Task: estimate the r2SCAN+D3(BJ) result for P$_{S}$ (site 1 of 3) in monoclinic PtTa$_{2}$S$_{6}$ (space group C2/m, No. 12) (substituted fraction x = 1/18).
Answer: D(E) averaged from about 0.4 eV below to about 0.4 eV above E$_{F}$ 0.146 states/eV per atom

Q: What does HSE06 hybrid DFT give for a (1 0 0)-oriented tetragonal Sc$_{3}$GeN surface (space group P4/mbm, No. 127) (12.2 Å slab)?
A: The work function is 2.61 eV.

Q: What does TASK give for Ni3Pd2Ag3 (space group C2)?
A: The magnetic moment is 0.28 μB/atom.

Task: estimate the r2SCAN meta-GGA result for a (0 0 1)-oriented monoclinic V$_{8}$Mo$_{4}$Cr surface (space group C2/m, No. 12) (9.1 Å slab).
Answer: average nearest-neighbor distance 2.448 Å, film thickness measured between the outermost atomic centers 8.118 Å and shortest interatomic distance 2.305 Å